Calculated properties

Fe3Pt2Ni7 [P4/mmm], neutral Pt-on-Ni antisite (next to 4 Fe, 4 Ni and 4 Pt), 48-atom cell, from the pure elements | r2SCAN | formation energy: 0.01 eV
Co3CuS8 [No. 148], Ni-on-Co substitution (Ni_Co), site fraction 1/6 | PBEsol+DMFT | largest lasting moment of a d shell in the paramagnet: 0.449 μB | largest instantaneous moment of a d shell: 1.420 μB
stannite Cu2HgGeS4 [I-42m] | HSE06 | theoretical widest gap near the Fermi level: 1.129 eV | theoretical gap between filled and empty levels: 1.129 eV; vs measured: Cu2HgGeS4 (high-temperature orthorhombic, Pmn21): band gap 1.6 eV
copper diphosphide [No. 14], (0 0 1)-oriented surface, 10.3 Å thick layer | PBEsol | surface energy: 1.33 J/m²